Simulation summary

We ran r2SCAN on S(O)-Va(O) in β-Ga2O3 (0 charge state, on the oxygen site with 3 gallium neighbors between 1.84 and 1.94 Å) (remark: such values missed their lab check) and found that its O 1s BE shift vs. defect-free bulk in the initial-state approximation (single atom 3.8 Å from the defect centre, higher-valued of 2 environments at this distance) is -0.05 eV, its initial-state O 1s core-level binding-energy shift relative to the perfect crystal (single atom 3.9 Å from the defect center, lower value of the 2 inequivalent sites at that distance) is 0.21 eV, its O 1s BE shift vs. defect-free bulk in the initial-state approximation (single atom 3.9 Å from the defect centre, higher-valued of 2 environments at this distance) is 0.28 eV, its initial-state O 1s core-level binding-energy shift relative to the perfect crystal (single atom 4.4 Å from the defect center, lower value of the 2 inequivalent sites at that distance) is -0.15 eV and its O 1s BE shift vs. defect-free bulk in the initial-state approximation (single atom 4.4 Å from the defect centre, higher-valued of 2 environments at this distance) is 0.22 eV.